First-principles data

Crystal; Symmetry; System; Theory; Remark; Result
Ta; Im3̄m; free-standing (100) nanofilm (thickness 0.66 nm), [001] transport, 4 ML slab, 300 K; RPBE on rescaled r2SCAN geometries; not checked against measurements; "Sharvin conductance per width G_Sh/W at a Fermi-level offset of -0.2 eV 8.52 G₀/nm; Sharvin conductance per width G_Sh/W at a Fermi-level offset of -0.1 eV 7.76 G₀/nm; Sharvin conductance per width G_Sh/W at a Fermi-level offset of +0.1 eV 7.61 G₀/nm; Sharvin conductance per width G_Sh/W at a Fermi-level offset of +0.2 eV 9.84 G₀/nm"
RuAl; Pm-3m; free-standing 1.12 nm thick (111) film, 13 atomic layers, both faces Al-terminated, with 6.5 N atoms/nm² adsorbed in an ordered layer on the top face, 300 K, current along [1-21]; RPBE on rescaled r2SCAN geometries; not checked against measurements; "ballistic conductance divided by width (G_b/W) 8.77 G₀/nm; G_ballistic/A 0.599 ×10¹⁵ S/m²; ratio of ballistic conductance per cross-sectional area to that of the bulk 0.450; σ/σ_bulk in the constant relaxation time approximation with τ = τ_bulk 0.204; ballistic conductance normalized to the clean-film value in the same crystallographic direction 0.836"
RhAl; Pm3̄m; free-standing (110) nanofilm (thickness 1.05 nm), 5 atomic planes, ordered array of 8 F adatoms per nm² on the upper surface, at 300 K, current flow in the [11̄0] direction; PBEsol on rescaled r2SCAN geometries; not checked against measurements; "ballistic conductance divided by width (G_b/W) 5.06 G₀/nm; G_ballistic/A 0.373 ×10¹⁵ S/m²; ratio of ballistic conductance per cross-sectional area to that of the bulk 0.883; σ/σ_bulk in the constant relaxation time approximation with τ = τ_bulk 0.575; ballistic conductance normalized to the clean-film value in the same crystallographic direction 0.960"
NiAl; Pm-3m; free-standing 3 nm thick (100) film, 21 atomic layers, both faces Al-terminated, 300 K, current along [011]; PBEsol on rescaled r2SCAN geometries; not checked against measurements; "Sharvin conductance per width G_Sh/W at a Fermi-level offset of -0.2 eV 39.9 G₀/nm; Sharvin conductance per width G_Sh/W at a Fermi-level offset of -0.1 eV 39.4 G₀/nm; Sharvin conductance per width G_Sh/W at a Fermi-level offset of +0.1 eV 39.5 G₀/nm; Sharvin conductance per width G_Sh/W at a Fermi-level offset of +0.2 eV 39.5 G₀/nm"
CoSi₂; Fm3̄m; free-standing (111) nanofilm (thickness 3.07 nm), 30 atomic layers, Si termination top and bottom, bulk-truncated d_12(Si–Co) = 0.77 Å, ordered H adatoms (8.2 nm⁻²) on the top face only, 300 K, I ∥ [12̄1]; DFT (r2SCAN); not checked against measurements; "Sharvin conductance per width G_Sh/W at a Fermi-level offset of -0.2 eV 29.5 G₀/nm; Sharvin conductance per width G_Sh/W at a Fermi-level offset of -0.1 eV 28.3 G₀/nm; Sharvin conductance per width G_Sh/W at a Fermi-level offset of +0.1 eV 27.1 G₀/nm; Sharvin conductance per width G_Sh/W at a Fermi-level offset of +0.2 eV 25.6 G₀/nm"
Rh; Fm3̄m; free-standing (100) nanofilm (thickness 1.71 nm), [011] transport, 9 ML slab, 300 K; PBEsol on rescaled r2SCAN geometries; not checked against measurements; "ballistic conductance divided by width (G_b/W) 39.0 G₀/nm; G_ballistic/A 1.78 ×10¹⁵ S/m²; ratio of ballistic conductance per cross-sectional area to that of the bulk 0.763; σ/σ_bulk in the constant relaxation time approximation with τ = τ_bulk 0.600"
MoP; P6̄m2; free-standing (0001) nanofilm (thickness 1.75 nm), 11-atomic-layer slab, Mo termination on both surfaces, ordered H overlayer adsorbed on the upper one at a coverage of 5.5 atoms/nm², 300 K, current ∥ [11̄00]; RPBE on rescaled r2SCAN geometries; not checked against measurements; "ballistic conductance divided by width (G_b/W) 13.2 G₀/nm; G_ballistic/A 0.581 ×10¹⁵ S/m²; ratio of ballistic conductance per cross-sectional area to that of the bulk 0.973; σ/σ_bulk in the constant relaxation time approximation with τ = τ_bulk 0.599; ballistic conductance normalized to the clean-film value in the same crystallographic direction 0.960"
Os; P63/mmc; free-standing 1.1 nm thick (11-20) film, 8 atomic layers, 300 K, current along [1-100]; PBEsol on rescaled r2SCAN geometries; "not checked against measurements; the relaxation wasn't fully converged; functionals differ widely on its moments"; "ballistic conductance divided by width (G_b/W) 10.4 G₀/nm; G_ballistic/A 0.736 ×10¹⁵ S/m²; ratio of ballistic conductance per cross-sectional area to that of the bulk 0.648; σ/σ_bulk in the constant relaxation time approximation with τ = τ_bulk 0.213"
Al₃Sc; Pm3̄m; free-standing (100) nanofilm (thickness 1.84 nm), 9 atomic layers thick, Al-terminated top and bottom, current in the [010] direction at 300 K; RPBE on rescaled r2SCAN geometries; not checked against measurements; "Sharvin conductance per width G_Sh/W at a Fermi-level offset of -0.2 eV 13.5 G₀/nm; Sharvin conductance per width G_Sh/W at a Fermi-level offset of -0.1 eV 12.5 G₀/nm; Sharvin conductance per width G_Sh/W at a Fermi-level offset of +0.1 eV 10.9 G₀/nm; Sharvin conductance per width G_Sh/W at a Fermi-level offset of +0.2 eV 11.7 G₀/nm"
W; Im3̄m; free-standing (111) nanofilm (thickness 1.19 nm), [12̄1] transport, 13 ML slab, 300 K; PBEsol + non-self-consistent spin-orbit coupling on rescaled r2SCAN geometries; not checked against measurements; "Sharvin conductance per width G_Sh/W at a Fermi-level offset of -0.2 eV 6.31 G₀/nm; Sharvin conductance per width G_Sh/W at a Fermi-level offset of -0.1 eV 5.77 G₀/nm; Sharvin conductance per width G_Sh/W at a Fermi-level offset of +0.1 eV 6.15 G₀/nm; Sharvin conductance per width G_Sh/W at a Fermi-level offset of +0.2 eV 4.90 G₀/nm"
VSi₂; P6₂22; free-standing (0001) nanofilm (thickness 0.42 nm), [101̄0] transport, 2 ML slab, 300 K; DFT (r2SCAN); "not checked against measurements; magnetic here, unlike the bulk, perhaps spuriously"; "Sharvin conductance per width G_Sh/W at a Fermi-level offset of -0.2 eV 0.655 G₀/nm; Sharvin conductance per width G_Sh/W at a Fermi-level offset of -0.1 eV 0.760 G₀/nm; Sharvin conductance per width G_Sh/W at a Fermi-level offset of +0.1 eV 1.46 G₀/nm; Sharvin conductance per width G_Sh/W at a Fermi-level offset of +0.2 eV 2.19 G₀/nm"
MoSi₂; I4/mmm; free-standing (001) nanofilm (thickness 1.17 nm), 9-atomic-layer slab, both surfaces Si-terminated, unrelaxed spacing of 1.29 Å to the subsurface Mo layer, T = 300 K, transport along [110]; RPBE on rescaled r2SCAN geometries; not checked against measurements; "Sharvin conductance per width G_Sh/W at a Fermi-level offset of -0.2 eV 7.39 G₀/nm; Sharvin conductance per width G_Sh/W at a Fermi-level offset of -0.1 eV 3.51 G₀/nm; Sharvin conductance per width G_Sh/W at a Fermi-level offset of +0.1 eV 5.38 G₀/nm; Sharvin conductance per width G_Sh/W at a Fermi-level offset of +0.2 eV 6.93 G₀/nm"
WSi2; I4/mmm; free-standing 0.68 nm thick (110) film, 3 atomic layers, with 5.6 O atoms/nm² adsorbed in an ordered layer on the top face, 300 K, current along [1-1-1]; PBEsol + non-self-consistent spin-orbit coupling on rescaled r2SCAN geometries; not checked against measurements; "ballistic conductance divided by width (G_b/W) 5.52 G₀/nm; G_ballistic/A 0.628 ×10¹⁵ S/m²; ratio of ballistic conductance per cross-sectional area to that of the bulk 3.84; σ/σ_bulk in the constant relaxation time approximation with τ = τ_bulk 1.77; ballistic conductance normalized to the clean-film value in the same crystallographic direction 0.813"
NiSi₂; Fm3̄m; free-standing (111) nanofilm (thickness 0.93 nm), 9-atomic-layer slab, both surfaces Si-terminated, unrelaxed spacing of 0.78 Å to the subsurface Ni layer, T = 300 K, transport along [101̄]; PBEsol on rescaled r2SCAN geometries; not checked against measurements; "Sharvin conductance per width G_Sh/W at a Fermi-level offset of -0.2 eV 5.32 G₀/nm; Sharvin conductance per width G_Sh/W at a Fermi-level offset of -0.1 eV 5.51 G₀/nm; Sharvin conductance per width G_Sh/W at a Fermi-level offset of +0.1 eV 9.49 G₀/nm; Sharvin conductance per width G_Sh/W at a Fermi-level offset of +0.2 eV 9.83 G₀/nm"
IrAl; Pm-3m; free-standing 0.64 nm thick (110) film, 3 atomic layers, with 7.9 H atoms/nm² adsorbed in an ordered layer on the top face, 300 K, current along [001]; DFT (r2SCAN); not checked against measurements; "Sharvin conductance per width G_Sh/W at a Fermi-level offset of -0.2 eV 7.62 G₀/nm; Sharvin conductance per width G_Sh/W at a Fermi-level offset of -0.1 eV 7.94 G₀/nm; Sharvin conductance per width G_Sh/W at a Fermi-level offset of +0.1 eV 6.52 G₀/nm; Sharvin conductance per width G_Sh/W at a Fermi-level offset of +0.2 eV 6.08 G₀/nm"
Nb; Im3̄m; free-standing (111) nanofilm (thickness 0.67 nm), [12̄1] transport, 7 ML slab, 300 K; DFT (r2SCAN); "not checked against measurements; magnetic here, unlike the bulk, perhaps spuriously; functionals differ widely on its moments"; "Sharvin conductance per width G_Sh/W at a Fermi-level offset of -0.2 eV 5.88 G₀/nm; Sharvin conductance per width G_Sh/W at a Fermi-level offset of -0.1 eV 4.25 G₀/nm; Sharvin conductance per width G_Sh/W at a Fermi-level offset of +0.1 eV 4.71 G₀/nm; Sharvin conductance per width G_Sh/W at a Fermi-level offset of +0.2 eV 4.65 G₀/nm"
Mo₂N; I4₁/amd; free-standing (001) nanofilm (thickness 0.79 nm), 12 atomic layers, 300 K, current along the more conductive in-plane <100> axis; PBEsol + non-self-consistent spin-orbit coupling on rescaled r2SCAN geometries; not checked against measurements; "Sharvin conductance per width G_Sh/W at a Fermi-level offset of -0.2 eV 7.99 G₀/nm; Sharvin conductance per width G_Sh/W at a Fermi-level offset of -0.1 eV 7.94 G₀/nm; Sharvin conductance per width G_Sh/W at a Fermi-level offset of +0.1 eV 7.21 G₀/nm; Sharvin conductance per width G_Sh/W at a Fermi-level offset of +0.2 eV 7.31 G₀/nm"
Al; Fm3̄m; free-standing (111) nanofilm (thickness 0.69 nm), 3 atomic planes, ordered array of 7.3 N adatoms per nm² on the upper surface, at 300 K, current flow in the [101̄] direction; DFT (r2SCAN); not checked against measurements; "ballistic conductance divided by width (G_b/W) 7.06 G₀/nm; G_ballistic/A 0.792 ×10¹⁵ S/m²; ratio of ballistic conductance per cross-sectional area to that of the bulk 0.576; σ/σ_bulk in the constant relaxation time approximation with τ = τ_bulk 0.374; ballistic conductance normalized to the clean-film value in the same crystallographic direction 0.662"
Mo; Im3̄m; free-standing (110) nanofilm (thickness 0.67 nm), 3 atomic planes, ordered array of 7.1 N adatoms per nm² on the upper surface, at 300 K, current flow in the [11̄1̄] direction; PBEsol on rescaled r2SCAN geometries; not checked against measurements; "ballistic conductance divided by width (G_b/W) 8.79 G₀/nm; G_ballistic/A 1.03 ×10¹⁵ S/m²; ratio of ballistic conductance per cross-sectional area to that of the bulk 0.795; σ/σ_bulk in the constant relaxation time approximation with τ = τ_bulk 0.492; ballistic conductance normalized to the clean-film value in the same crystallographic direction 0.624"
Co; Fm-3m; free-standing 1.2 nm thick (111) film, 6 atomic layers, 300 K, current along [1-21]; RPBE on rescaled PBEsol geometries; not checked against measurements; "Sharvin conductance per width G_Sh/W at a Fermi-level offset of -0.2 eV 19.2 G₀/nm; Sharvin conductance per width G_Sh/W at a Fermi-level offset of -0.1 eV 17.5 G₀/nm; Sharvin conductance per width G_Sh/W at a Fermi-level offset of +0.1 eV 19.2 G₀/nm; Sharvin conductance per width G_Sh/W at a Fermi-level offset of +0.2 eV 20.5 G₀/nm"
TiSi₂; Fddd; free-standing (001) nanofilm (thickness 0.64 nm), axes a, b, c in increasing length, film of 3 atomic layers with an ordered H adsorbate layer of 5.1 atoms per nm² on top, conduction along [100] at 300 K; DFT (r2SCAN); not checked against measurements; "Sharvin conductance per width G_Sh/W at a Fermi-level offset of -0.2 eV 3.55 G₀/nm; Sharvin conductance per width G_Sh/W at a Fermi-level offset of -0.1 eV 3.26 G₀/nm; Sharvin conductance per width G_Sh/W at a Fermi-level offset of +0.1 eV 3.71 G₀/nm; Sharvin conductance per width G_Sh/W at a Fermi-level offset of +0.2 eV 5.09 G₀/nm"
RhSi; P2₁3; free-standing (111) nanofilm (thickness 0.54 nm), 8 atomic layers thick, inequivalent surfaces, Rh termination on top, cleaved 0.81 Å above the next Si plane, current in the [101̄] direction at 300 K; RPBE on rescaled r2SCAN geometries; not checked against measurements; "Sharvin conductance per width G_Sh/W at a Fermi-level offset of -0.2 eV 1.74 G₀/nm; Sharvin conductance per width G_Sh/W at a Fermi-level offset of -0.1 eV 2.29 G₀/nm; Sharvin conductance per width G_Sh/W at a Fermi-level offset of +0.1 eV 2.27 G₀/nm; Sharvin conductance per width G_Sh/W at a Fermi-level offset of +0.2 eV 1.77 G₀/nm"
CoAl; Pm3̄m; free-standing (110) nanofilm (thickness 0.8 nm), 4 atomic planes, ordered array of 8.9 Cl adatoms per nm² on the upper surface, at 300 K, current flow in the [11̄0] direction; r2SCAN on rescaled PBEsol geometries; "not checked against measurements; the adsorbed atoms are so close that they probably repel and overlap"; "ballistic conductance divided by width (G_b/W) 4.23 G₀/nm; G_ballistic/A 0.411 ×10¹⁵ S/m²; ratio of ballistic conductance per cross-sectional area to that of the bulk 1.08; σ/σ_bulk in the constant relaxation time approximation with τ = τ_bulk 0.423; ballistic conductance normalized to the clean-film value in the same crystallographic direction 0.693"
ZrN; Fm-3m; free-standing 0.46 nm thick (100) film, 2 atomic layers, 300 K, current along [011]; PBEsol on rescaled r2SCAN geometries; not checked against measurements; "ballistic conductance divided by width (G_b/W) 7.76 G₀/nm; G_ballistic/A 1.32 ×10¹⁵ S/m²; ratio of ballistic conductance per cross-sectional area to that of the bulk 1.15; σ/σ_bulk in the constant relaxation time approximation with τ = τ_bulk 0.920"
CoSi; P213; free-standing 0.62 nm thick (110) film, 12 atomic layers, both faces Si-terminated and cut 0.58 Å above the next Co/Si layer, 300 K, current along [001]; PBEsol on rescaled r2SCAN geometries; "not checked against measurements; functionals differ widely on its moments"; "ballistic conductance divided by width (G_b/W) 3.85 G₀/nm; G_ballistic/A 0.481 ×10¹⁵ S/m²; ratio of ballistic conductance per cross-sectional area to that of the bulk 6.36; σ/σ_bulk in the constant relaxation time approximation with τ = τ_bulk 6.60; majority-spin fraction of the ballistic conductance 55 %"
Ir; Fm3̄m; free-standing (100) nanofilm (thickness 1.16 nm), 6 atomic planes, ordered array of 6.7 Cl adatoms per nm² on the upper surface, at 300 K, current flow in the [011] direction; RPBE on rescaled r2SCAN geometries; not checked against measurements; "Sharvin conductance per width G_Sh/W at a Fermi-level offset of -0.2 eV 20.1 G₀/nm; Sharvin conductance per width G_Sh/W at a Fermi-level offset of -0.1 eV 18.4 G₀/nm; Sharvin conductance per width G_Sh/W at a Fermi-level offset of +0.1 eV 17.4 G₀/nm; Sharvin conductance per width G_Sh/W at a Fermi-level offset of +0.2 eV 17.3 G₀/nm"
Ru; P6₃/mmc; free-standing (0001) nanofilm (thickness 1.71 nm), 8 atomic planes, ordered array of 7.9 H adatoms per nm² on the upper surface, at 300 K, current flow in the [11̄00] direction; DFT (r2SCAN); not checked against measurements; "ballistic conductance divided by width (G_b/W) 31.4 G₀/nm; G_ballistic/A 1.43 ×10¹⁵ S/m²; ratio of ballistic conductance per cross-sectional area to that of the bulk 1.01; σ/σ_bulk in the constant relaxation time approximation with τ = τ_bulk 0.811; ballistic conductance normalized to the clean-film value in the same crystallographic direction 0.953"
WC; P6̄m2; free-standing (101̄0) nanofilm (thickness 1.26 nm), 10-atomic-layer slab, asymmetrically terminated, topmost layer C, 300 K, J ∥ [12̄10]; RPBE on rescaled r2SCAN geometries; "not checked against measurements; functionals differ widely on its moments"; "ballistic conductance divided by width (G_b/W) 12.1 G₀/nm; G_ballistic/A 0.737 ×10¹⁵ S/m²; ratio of ballistic conductance per cross-sectional area to that of the bulk 2.68; σ/σ_bulk in the constant relaxation time approximation with τ = τ_bulk 2.78; proportion of the ballistic conductance G_bal in the spin channel with the higher transmission 51 %"
TiN; Fm3̄m; free-standing (111) nanofilm (thickness 0.37 nm), 3 atomic layers thick, Ti-terminated top and bottom, current in the [12̄1] direction at 300 K; DFT (r2SCAN); "not checked against measurements; magnetic here, unlike the bulk, perhaps spuriously"; "Sharvin conductance per width G_Sh/W at a Fermi-level offset of -0.2 eV 3.16 G₀/nm; Sharvin conductance per width G_Sh/W at a Fermi-level offset of -0.1 eV 5.22 G₀/nm; Sharvin conductance per width G_Sh/W at a Fermi-level offset of +0.1 eV 5.14 G₀/nm; Sharvin conductance per width G_Sh/W at a Fermi-level offset of +0.2 eV 5.74 G₀/nm"
Cu; Fm3̄m; free-standing (100) nanofilm (thickness 1.43 nm), [001] transport, 8 ML slab, 300 K; PBEsol on rescaled r2SCAN geometries; not checked against measurements; "Sharvin conductance per width G_Sh/W at a Fermi-level offset of -0.2 eV 18.3 G₀/nm; Sharvin conductance per width G_Sh/W at a Fermi-level offset of -0.1 eV 18.6 G₀/nm; Sharvin conductance per width G_Sh/W at a Fermi-level offset of +0.1 eV 19.5 G₀/nm; Sharvin conductance per width G_Sh/W at a Fermi-level offset of +0.2 eV 19.8 G₀/nm"
TaAs; I4₁md; free-standing (112) nanofilm (thickness 1.8 nm), 16-atomic-layer slab, asymmetrically terminated, topmost layer Ta, 300 K, J ∥ [11̄0]; PBEsol on rescaled r2SCAN geometries; "not checked against measurements; functionals differ widely on its moments"; "Sharvin conductance per width G_Sh/W at a Fermi-level offset of -0.2 eV 2.88 G₀/nm; Sharvin conductance per width G_Sh/W at a Fermi-level offset of -0.1 eV 4.35 G₀/nm; Sharvin conductance per width G_Sh/W at a Fermi-level offset of +0.1 eV 2.82 G₀/nm; Sharvin conductance per width G_Sh/W at a Fermi-level offset of +0.2 eV 3.23 G₀/nm"
Ag; Fm-3m; free-standing 1.9 nm thick (111) film, 8 atomic layers, 300 K, current along [10-1]; PBEsol on rescaled r2SCAN geometries; not checked against measurements; "Sharvin conductance per width G_Sh/W at a Fermi-level offset of -0.2 eV 21.6 G₀/nm; Sharvin conductance per width G_Sh/W at a Fermi-level offset of -0.1 eV 21.9 G₀/nm; Sharvin conductance per width G_Sh/W at a Fermi-level offset of +0.1 eV 22.6 G₀/nm; Sharvin conductance per width G_Sh/W at a Fermi-level offset of +0.2 eV 22.8 G₀/nm"